Task: estimate the GGA-PBEsol result for Ti2Ta2CN3 (Pm).
Answer: formation energy -1.2 eV/atom

Task: estimate the GGA-PBEsol result for BaGa2Te4 (P4/nbm).
Answer: bulk modulus 24 GPa

Task: estimate the r²SCAN result for HfTiGe2 (R-3m).
Answer: density of states within about 0.2 eV of the Fermi level 0.237 states/eV per atom, mean Fermi velocity 4.596 10⁵ m/s, Drude plasma energy (mean over directions) 2.756 eV, Drude plasma energy (in the basal plane) 2.635 eV, Drude plasma energy (along c) 2.981 eV and resistivity times mean free path, ρλ (mean over directions) 33.61 10⁻¹⁶ Ω m²

Q: What does OFR2 give for BaIr2Ni (R3m)?
A: The density of states within about 0.2 eV of the Fermi level is 1.029 states/eV per atom and the mean Fermi velocity is 1.097 10⁵ m/s.

In experiments on unstrained CdSe (P63mc), the band gap is 1.7 eV (bulk).
Q: What does TPSSh give for wurtzite cadmium selenide ([11-20] axis strained uniaxially by -1.5%)?
A: The calculated band gap is 1.4 eV.

Q: What does r²SCAN+rVV10 give for Au5Pd (Cmmm)?
A: The volume is 17 Å³/atom.

Q: What does DD-r²SCANH give for ZrCdAg2O4 (I-4)?
A: The calculated smallest direct gap is 2.486 eV.

Task: estimate the HSE12s+SOC result for LaScPtSi2 (I-4m2).
Answer: density of states within about 0.2 eV of the Fermi level 0.227 states/eV per atom

Q: What does GGA-PBEsol give for Al2Pd3Y (P6/mmm)?
A: The density of states within about 0.2 eV of the Fermi level is 0.465 states/eV per atom, the shear modulus (Hill average) is 70.13 GPa, the Young's modulus (Hill average) is 179.8 GPa, the elastic constant C11 is 228.9 GPa, the elastic constant C12 is 73.94 GPa and the elastic constant C13 is 94.00 GPa.

Task: estimate the r²SCAN+D3(BJ)-ATM result for TaCuAg2Te4 (P-42m).
Answer: electron effective mass 1.01 m_e

Q: What does SG4 give for SnInNi3Se2 (R-3m)?
A: The density of states within about 0.2 eV of the Fermi level is 0.521 states/eV per atom.

Task: estimate the r²SCAN result for Zn3HgSe3Te (P3m1).
Answer: electron effective mass 0.08 m_e